Simulation summary

According to PBEsol+DMFT, the point defect Mg_Mn in L21 MnCo2Sn (1/8 substitution) has a largest screened d-shell local moment in the paramagnetic phase of 3.594 μB and a largest unscreened (instantaneous) d-shell local moment of 3.738 μB.

According to PBEsol+DMFT, the point defect Cr_In in InGaO3 II (1/6 substitution) has a largest screened d-shell local moment in the paramagnetic phase of 2.964 μB and a largest unscreened (instantaneous) d-shell local moment of 3.094 μB.